First-principles data

At the r²SCAN level, chalcopyrite zinc germanium arsenide shows a magnetic moment of 0.00 μB per atom. At the HSE06 level, hexagonal RbYO$_{2}$ [P6$_{3}$/mmc, hexagonal] shows a magnetic moment of 0.00 μB per atom. According to HSEsol, hexagonal RbZnSb [P6$_{3}$/mmc, hexagonal] has a volume of 32.8 Å³ per atom. At the PBE level, orthorhombic lead selenite (PbSeO$_{3}$) [Ama2, orthorhombic] shows an enthalpy of formation of -1.01 eV/atom. As measured, PbSeO3 (monoclinic, P21/m) has a formation enthalpy of -537.6 kJ/mol (298 K).